Calculated properties

DFT (r2SCAN) run on amorphous InGaZnO4 (cooled at 270 K/ps), O atom (bonded to 2 In and 1 Ga; 3.08 Å from the defect) at an O vacancy (charge +2; the missing O was bonded to 1 In, 1 Ga and 2 Zn; nearest metals In at 2.4 Å, Zn at 2.4 Å, Ga at 2.6 Å, Zn at 3.0 Å and Zn at 3.2 Å) (remark: not checked against measurements; a learned potential made the glass; without the cell's charged background, about 0.2 eV higher per unit of positive charge; with the core hole its sign may differ) finished: O 1s binding energy shift in the initial-state approximation, relative to the O mean in the pristine film = -0.19 eV, initial-state O 1s core-level shift (CLS) from the same atom's binding energy in the pristine structure = 0.06 eV
hybrid DFT (HSE06) run on tetragonal (P42/nmc) Hf0.5Zr0.5O2 with Co on 6.25% of the cation sites and compensating vacancies on 3.12% of the O sites, stress-free, one quasi-random Hf15Zr15Co2O62 cell (remark: not checked against measurements; the tetragonal cell is distorted, and is tetragonal only on average) finished: tr(ε_∞)/3 = 4.52
ωB97X-D3(BJ) run on gaseous WClBr4⁻, triplet, anion of: tetrabromochlorotungsten finished: maximum Br-W-Cl angle = 120 degrees
a collision-limit estimate on ωB97M-V//PBE0-D3(BJ) with Lindemann falloff run on gas-phase reaction Mo((CH3)3CN)2Cl2 → Mo(CH3C(CH3)N)((CH3)3CN)Cl2 + CH3 (remark: not checked against measurements) finished: log10(k_max / s⁻¹) at 300 °C in 100 Pa N2, with k_max an upper bound on the rate constant = -2.6
rev-vdW-DF2 run on tricarbonyl(2,3-dimethylbutadiene)ruthenium adsorbed on Mo(110), with half a layer of O in threefold hollows (2×1), associative (non-dissociative) adsorption at 0.89 nm⁻² (remark: at best metastable, as a reacted form is lower in r2SCAN+rVV10) finished: min. d(C–Mo), adsorbate C to surface Mo = 2.17 Å
r²SCAN on r²SCAN+rVV10 geometries run on clean TiN(100) slab, N atom (bonded to 3 Si, and to Ti of the surface) of intact adsorbed trisilylamine, adsorption density 0.86 nm⁻² (remark: at best metastable, as a reacted form is lower) finished: ground-state partial charge on N from Bader analysis = -2.27 e, Bader charge of N with the core hole (hole charge included) = -1.76 e, adsorbate Bader electron gain in the core-hole state (overstates charge transfer) = 0.60
r²SCAN+rVV10 run on (0001) facet of LaF3, top La atom (originally bonded to 9 F) carrying 1 dmae (the surface has 1 F fewer; dmae = 2-dimethylaminoethoxide), cell area 1.33 nm² finished: net Bader charge on the La atom = 2.36 e, sum of the Bader charges of the ligands = -0.66 e, outward relaxation of the La atom = 0.11 Å, shortest bond distance from the La atom to the surface = 2.43 Å, no. of La-surface bonds left = 8
a mean-field microkinetic model on rev-vdW-DF2 (worse than guessing on published processes) run on thermal ALD of Al3Sc on Al/Sc-terminated Al3Sc(111) from ScCp2Cl, then Al(N(CH3)2)3, then H2, doses: 10 Pa for 2 s then 100 Pa for 10 s then 100 Pa for 10 s, with 5 s purges (remark: this model missed its lab check; the model has no sink for the precursor's carbon, so any that stays limits growth; saturation is unsure, as dense layers rebuild the surface; no growth of Al3Sc, with solid AlN favoured; that may be false, as this functional puts deposition too far uphill) finished: net Al atom uptake per ALD cycle at 200 °C = 0.00 atoms/nm², net Sc atom uptake per ALD cycle at 200 °C = 0.00 atoms/nm²
DFT (r2SCAN) run on amorphous GaZnO_x (Ga/Zn = 2/1), Zn atom (bonded to 4 O; 3.95 Å from the defect) at interstitial H (charge -1; as H on metal; nearest metals Zn at 1.6 Å, Zn at 1.7 Å, Zn at 2.4 Å, Zn at 2.8 Å and Ga at 3.5 Å) (remark: such values missed their lab check; a learned potential made the glass; usually not the lowest form at this charge; includes a lasting rearrangement of the glass) finished: nuclear quadrupole coupling constant C_Q of ⁶⁷Zn = 26.9 MHz, asymmetry parameter of the nuclear quadrupole interaction = 0.23
PBE0-D3(BJ)//ωB97X-D3(BJ) run on gas-phase abstraction Rh(C2H4)2(acac) + H → Rh(CH3C(O)CHC(CH2)O)(C2H4)2 + H2, acac: acetylacetonate (remark: the same calculation in ωB97M-V missed its lab check on activation energies) finished: enthalpy of activation at 298 K (doublet pathway, from separated reactants) = 14.9 kJ mol⁻¹
r²SCAN+rVV10 run on freestanding (101)-oriented Hf0.5Zr0.5O2 thin film 8 cation layers thick, cut from the ferroelectric orthorhombic Pca2_1 phase, polar axis c, Hf and Zr in alternate planes, at -1.5% biaxial strain, bare, faces named by its polarization as cut (remark: not checked against measurements; the film left that phase as it relaxed, and what it became depends on the search) finished: effective coordination number CN_eff for cation plane 1, starting from the surface with positive polarization charge = 5.1, effective coordination number CN_eff for cation plane 2, starting from the surface with positive polarization charge = 6.1, effective coordination number CN_eff for cation plane 3, starting from the surface with positive polarization charge = 6.3, effective coordination number CN_eff for cation plane 4, starting from the surface with positive polarization charge = 6.2, effective coordination number CN_eff for cation plane 5, starting from the surface with positive polarization charge = 6.2, effective coordination number CN_eff for cation plane 6, starting from the surface with positive polarization charge = 6.4
DFT (r2SCAN) run on TaIr3 in Pm-3m, superlattice intrinsic stacking fault on (111), rigid-body shift (1/3)[-1-12] (remark: this method missed its lab check) finished: planar fault energy = 26.6 mJ/m²
DFT-PBEsol run on Q³ α-cristobalite SiO2(101) surface (4.9 SiOH nm⁻²), band of the antisymmetric C-H stretch of CH2 bonded to two C (one mode per cell) at the reacting site after the step O-H* + Ru(EtCp)(dmpd) → O-Ru(EtCp)* + Hdmpd (dmpd = 2,4-dimethylpentadienyl), simulation cell of 1.6 nm² (remark: such values missed their lab check in r2SCAN+rVV10; the product may have lower forms) finished: harmonic frequency ω = 2964 cm⁻¹
harmonic transition-state theory on RPBE//rev-vdW-DF2 run on CH2CH2CHC* → CHCH2CHC* + H* on Rh(211) finished: 200 °C forward rate constant, log10(k/s⁻¹) = 8.5, 300 °C forward rate constant, log10(k/s⁻¹) = 9.3, 400 °C forward rate constant, log10(k/s⁻¹) = 9.9, log10 of the site-normalized backward rate constant in s⁻¹ at unit coverages, 300 °C = 7.4
DFT (r2SCAN) run on amorphous In-Ga-Zn oxide (In:Ga:Zn = 2:3:1), In atom (neighbours O at 2.12, 2.16, 2.20, 2.27 and 2.45 Å; nearest metal Ga at 3.15 Å; 2.01 Å from the defect) with the most spin in its sphere at an O vacancy (charge +1; the missing O was bonded to 2 In and 2 Ga; nearest metals In at 2.0 Å, In at 2.4 Å, Ga at 2.4 Å, Ga at 2.7 Å and Zn at 3.1 Å) (remark: not checked against measurements; a learned potential made the glass; it may ionize in a larger cell; this method's Ga and In couplings were 30 to 70% too small in two measured radicals; the isotropic part lacks core polarization; this form is never the stable one in HSE06) finished: ¹¹⁵In Fermi contact hyperfine coupling = 3098 MHz, A_min(¹¹⁵In) (hyperfine principal value of smallest magnitude) = 3032 MHz, A_mid(¹¹⁵In) (hyperfine principal value of intermediate magnitude) = 3036 MHz, largest-magnitude eigenvalue of the In-115 hyperfine matrix = 3226 MHz
r²SCAN+rVV10 run on polar orthorhombic (Pca21) HfO2 with Lu on 3.12% of the cation sites and Ta on 3.12% of the cation sites, stress-free, one quasi-random Hf30LuTaO64 cell, uniform polarization reversal with the polar and spacer layers swapping roles (remark: not checked against measurements) finished: total energy change on polarization reversal with the dopant configuration frozen = 0.1 meV per formula unit, half the switched polarization along c = 53.8 μC cm⁻²
r²SCAN+rVV10 run on V_O near the m-HfO2(001)/a-SiO2 interface, 0.2 Å into the monoclinic HfO2 from interface 1, total charge 0, reaction: the O vacancy + H2 → 2 H on its cations (remark: one path at one site in one model; not checked against measurements) finished: ΔE‡ (forward) = 0.73 eV, reverse barrier = 1.63 eV, reaction energy, ΔE = -0.90 eV
optB88-vdW//rev-vdW-DF2 run on dissociation of adsorbed cyclo[CCHCHCHCH] into cyclo[CCCHCHCH]* and H* on Al/Rh-terminated RhAl(110) (remark: not checked against measurements) finished: ΔE_rxn (species adsorbed separately) = -0.07 eV
r²SCAN-D4//ωB97X-D3(BJ) run on gas-phase Si(OH)2⁺ production via e⁻ + Si(OH)3 → Si(OH)2⁺ + OH + 2e⁻ (remark: not checked against measurements) finished: thermochemical threshold at 0 K = 12.39 eV
DFT (r2SCAN) run on amorphous phase of In-Ga-Zn-O with 3:2:1 cation stoichiometry, O atom (bonded to 3 In; 1.65 Å from the defect) at an O vacancy holding two H (charge +2; as one H on metal and a hydroxyl; the missing O was bonded to 2 In, 1 Ga and 1 Zn; nearest metals Ga at 1.9 Å, Zn at 2.4 Å, In at 2.7 Å, In at 3.0 Å and In at 3.7 Å) (remark: not checked against measurements; a learned potential made the glass; without the cell's charged background, about 0.2 eV higher per unit of positive charge; with the core hole its sign may differ) finished: O 1s binding energy shift in the initial-state approximation, relative to the O mean in the pristine film = 0.14 eV, initial-state O 1s core-level shift (CLS) from the same atom's binding energy in the pristine structure = 0.66 eV
ωB97M-V//ωB97X-D3(BJ) run on electron-impact fragmentation of ReO2Cl gas into the cation ReO2⁺ and the atomic anion Cl⁻ (remark: not checked against measurements; a ground state's spin is unsure) finished: thermochemical threshold at 0 K = 10.54 eV
DFT-PBEsol run on wurtzite GaN with Zn on 4.17% of the cation sites and Ta on 2.08% of the cation sites, stress-free, one quasi-random Ga45Zn2TaN48 cell (remark: not checked against measurements) finished: lattice parameter a = 3.192 Å, lattice constant c = 5.194 Å
ωB97M-V//ωB97X-D3(BJ) run on gas-phase dissociative electron attachment e⁻ + SnMe3(CF3) → SnMe3 + CF3⁻ (remark: not checked against measurements) finished: thermochemical threshold at 0 K = 1.29 eV
PBE0-D3(BJ)//ωB97X-D3(BJ) run on dissociative ionization of gas-phase RhO2 by electron impact to give RhO⁺ + O + 2e⁻ (remark: not checked against measurements) finished: thermochemical threshold at 0 K = 12.66 eV
PBEsol on HSE06 geometries run on diamond cubic Si in Fd-3m, In_Si-Fe_i, charge +1, spin 2, about Cs symmetry, nucleus: Si with 4 Si at 2.36 to 2.41 Å and 1 Fe at 2.83 Å, 2.83 Å from the atom with the most spin (remark: another electronic state than HSE06's; not a gapped ground state in this method; the isotropic part lacks core polarization) finished: ²⁹Si Fermi contact term = -3.19 MHz, anisotropic part b of the silicon-29 hyperfine interaction (where A∥ = a + 2b) = 0.12 MHz
PBEsol + dilute-defect thermodynamics run on YSi in Cmcm, 0.2 at.% excess Si (remark: the same calculation in r2SCAN missed its lab check on diffusion in compounds; a lower path may exist) finished: sum of effective vacancy formation and migration energies for Si vacancy diffusion along b at 300 °C = 7.92 eV, sum of effective vacancy formation and migration energies for Y vacancy diffusion along b at 300 °C = 3.67 eV, Arrhenius activation energy of D_b for the Si antisite-vacancy pair at 300 °C, including defect formation and migration = 2.38 eV, Arrhenius activation energy of D_b for the Y antisite-vacancy pair at 300 °C, including defect formation and migration = 13.37 eV, Q_eff for b-axis diffusion via divacancies at 300 °C, E_f + E_m = 5.65 eV, effective activation energy for diffusion via Si interstitials along the b axis at 300 °C (formation + migration) = 2.92 eV
r²SCAN with semicore states run on amorphous InGaO_x (In/Ga = 1/5), O atom (bonded to 1 In and 2 Ga at 1.84 to 2.17 Å), quenched sample no. 1, free of defects (remark: such values missed their lab check; a learned potential made the glass) finished: ¹⁷O C_Q = 5.64 MHz
a collision-limit estimate on ωB97M-V//PBE0-D3(BJ) run on gas-phase reaction Ru(Me-amd)2(CO)2 → Ru(Me-amd)(CO)2 + Me-amd, Me-amd: N,N'-dimethylacetamidinato (remark: not checked against measurements; unsure, as CCSD(T) disagrees) finished: upper limit of log10 k∞ (k∞ in s⁻¹) at 200 °C = -11.1, upper limit of log10 k∞ (k∞ in s⁻¹) at 300 °C = -5.4, upper limit of log10 k∞ (k∞ in s⁻¹) at 400 °C = -1.3
r²SCAN ΔSCF on r²SCAN+rVV10 geometries run on clean InP(110) slab, O atom (bonded to C, and to In of the surface; accepting an H bond from O) of intact adsorbed acetylacetone (enol), adsorption density 0.68 nm⁻² (remark: its lab check passed, but had no case like this; less sure, as electrons probably drifted into a level that the hole pulls down) finished: O 1s binding energy (referenced to the vacuum level of the adsorbate-free surface, calibrated to one measured line) = 537.23 eV
PBE0-D3(BJ) run on gas-phase reaction SnCl2(py) → SnCl2 + pyridine, py: pyridine finished: Sn-L bond length in the reactant (L = leaving ligand, bound through N) = 2.356 Å, total Wiberg-Mayer bond index to the leaving ligand = 0.42, relaxed force constant of the dissociating bond = 77 N/m, net charge on the dissociating ligand in the undissociated reactant from Bader analysis = 0.12 e, D_e to unrelaxed fragments = 109 kJ mol⁻¹
r²SCAN+rVV10 run on (001) facet of SnF4, top Sn atom (originally bonded to 6 F) carrying 2 CH3 (the surface has 2 F fewer), cell area 1.65 nm² (remark: a state may be metastable) finished: net Bader charge on the Sn atom = 2.36 e, sum of the Bader charges of the ligands = -0.45 e, outward relaxation of the Sn atom = 0.28 Å, shortest bond distance from the Sn atom to the surface = 2.04 Å, no. of Sn-surface bonds left = 3
transition-state theory on rev-vdW-DF2//r²SCAN+rVV10 run on bare Ru(0001) surface, reaction Hf(NMe2)4 → Hf(NMe2)3* + NMe2* (Hf(NMe2)4 = tetrakis(dimethylamido)hafnium) at a full inhibitor layer of aniline (bound by aniline → C6H6N* + ½ H2; 1.9 per nm²), A = 1.57 nm², P = 10 Pa (remark: not checked against measurements; from a constrained structure, not a true saddle; with estimated vibrations) finished: log₁₀ of the net reaction rate per surface site (s⁻¹) at 150 °C, side reactions ignored = -13.5, log₁₀ of the net reaction rate per surface site (s⁻¹) at 250 °C, side reactions ignored = -12.2, log₁₀ of the net reaction rate per surface site (s⁻¹) at 350 °C, side reactions ignored = -11.4